With GGA-PBE, we obtain for TiNbH₄ (space group P4/mmm) a bulk modulus K of 159 GPa.
With r²SCAN, we obtain for Li₅Zr₂ (space group R3̄m) a bulk modulus K of 25 GPa.
Calculations on pyrite-type iron ditelluride with GGA-PBEsol yield a bulk modulus K of 115 GPa.
As measured, LiI (Fm-3m) has a bulk modulus of 16.8 GPa (piston volume). Calculations on wurtzite lithium iodide with GGA-PBEsol yield a bulk modulus K of 16 GPa.